PBEsol predicts that random substitution of titanium by tungsten in titanium disilicide (space group Fddd) (2.9 defects per 100 lattice sites, i.e. 9% of the Ti sublattice) has a shortest distance from W to the nearest W of 3.18 Å, a shortest distance from W to the nearest Ti of 3.15 Å, a shortest distance from W to the nearest Si of 2.54 Å, a shortest distance from Ti to the nearest Ti of 3.15 Å, a shortest distance from Ti to the nearest Si of 2.52 Å and a shortest distance from Si to the nearest Si of 2.49 Å.
PBEsol gives random substitution of nickel by tungsten in nickel disilicide (space group Fm3̄m) (2.9 defects per 100 lattice sites, i.e. 9% of the Ni sublattice) a shortest distance from W to the nearest W of 3.19 Å, a shortest distance from W to the nearest Ni of 3.18 Å, a shortest distance from W to the nearest Si of 2.40 Å, a shortest distance from Ni to the nearest Ni of 3.53 Å, a shortest distance from Ni to the nearest Si of 2.15 Å and a shortest distance from Si to the nearest Si of 2.34 Å.